Computed values

When Sc on Hf's site next to Ta on Hf's site in HfO2 [Pca21] (charge +1, spin 1/2, about C1 symmetry, nucleus: Hf with 7 O at 2.01 to 2.24 Å, 2.24 Å from the atom with the most spin) is calculated with HSE06 (remark: the electron may be partly the host's own; the isotropic part lacks core polarization), the isotropic hyperfine coupling constant of ¹⁷⁷Hf is -15.3 MHz and the axial part (A∥ − A_iso)/2 of the ¹⁷⁷Hf hyperfine tensor is -0.70 MHz.